DFT results

- Si2GeN4 (P2_1/m), (010) facet, 5.9 Å film: PBEsol CBM depth below vacuum 4.55 eV
- CdHgZn2Se4 (Pm): LDA (remark: doubtful: the gap is so narrow that the bands may be crossed or inverted) theoretical band gap 0.11 eV
- NaLiTa2O6 (R3), neutral Ta vacancy (site 1 of 2), 40-atom cell, from the pure elements: PBE (remark: doubtful: it includes the strain energy of another functional's geometry) formation energy E_f 16.98 eV
- WMoTe4 (Pm): SevenNet-0 (machine-learned potential) (remark: doubtful: it includes the strain energy of another functional's geometry) ΔEf -0.24 eV per atom